## W$_2$SeTe$_3$ (P-6m2), P3m1 ordering, 15% unlike pairs
optB88-vdW results
electron effective mass m*: 0.46 mₑ

## Cd$_7$S$_6$Se (R3m), (0001) biaxial strain, ε = -1.5%
rSCAN results
electron effective mass m*: 0.14 mₑ

## Cd3Bi2S2Cl8 (C2/m)
r2SCAN+D3(BJ) results
electron effective mass m*: 0.81 mₑ

## rock-salt KCl (Fm-3m)
SCAN results
electron effective mass m*: 0.45 mₑ
experimental value: electron mass 0.92 m_e (rock salt, polaron mass)

## Sb$_4$AlGaN$_6$ (Cm)
PBE results
electron effective mass m*: 1.25 mₑ

## Ta$_3$VO$_{10}$ (Cm)
PBEsol results
remark: doubtful
electron effective mass m*: 0.72 mₑ

## CsPbClBr2 (P4/mmm), -3% uniaxial strain along [100]
PBE results
electron effective mass m*: 0.23 mₑ

## Ga4TeSe3 (P3m1), -0.5% uniaxial strain along [0001]
PBE+D3(BJ) results
electron effective mass m*: 0.08 mₑ

## YBaPI$_2$ (P-6m2), under 6 GPa pressure
r2SCAN results
electron effective mass m*: 1.38 mₑ

## cinnabar (HgS) (P3221)
LDA results
electron effective mass m*: 0.86 mₑ
experimental value: HgS (β, F-43m): electron mass 0.028 m_e

## ScInN$_2$ (R-3m)
r2SCAN results
electron effective mass m*: 0.73 mₑ

## CdZn$_2$Ga$_2$O$_6$ (R3m), fixed CdZn$_2$In$_2$O$_6$ cell
r2SCAN results
electron effective mass m*: 0.13 mₑ

## Zn$_2$Al$_2$O$_5$ (P6$_3$/mmc), under 4 GPa pressure
PBEsol results
electron effective mass m*: 0.31 mₑ

## In$_2$Sc$_3$N$_5$ (C2/m)
PBEsol results
electron effective mass m*: 0.54 mₑ

## K2NaAlF6 (Fm-3m), +1% biaxial strain in the (111) plane
r2SCAN results
electron effective mass m*: 0.54 mₑ

## Al$_2$PAs (R3m)
PBE results
electron effective mass m*: 0.32 mₑ

## AlTaO$_4$ (Pbcn), (001) biaxial strain, ε = +0.5%
LDA results
electron effective mass m*: 0.85 mₑ

## InGa$_2$Al$_3$N$_6$ (P3m1)
PBE+SOC results
electron effective mass m*: 0.22 mₑ

## cubic K$_2$SnBr$_6$, fixed K$_2$SeBr$_6$ cell
GLLB-SC results
electron effective mass m*: 0.34 mₑ

## Hf$_3$Zr$_3$N$_4$O$_6$ (Cm), under uniaxial strain of +1% in the [010] direction
r2SCAN results
remark: doubtful
electron effective mass m*: 0.99 mₑ

## LiKTa$_2$O$_6$ (R3)
r2SCAN results
electron effective mass m*: 0.68 mₑ

## LaYAl$_2$O$_6$ (P4/mmm)
r2SCAN results
electron effective mass m*: 0.51 mₑ

## In$_3$P$_2$As (C222$_1$)
MS2 results
electron effective mass m*: 0.04 mₑ

## Na$_5$LiF$_6$ (C2/m), under uniaxial strain of -1.5% in the [100] direction
PBE results
electron effective mass m*: 0.59 mₑ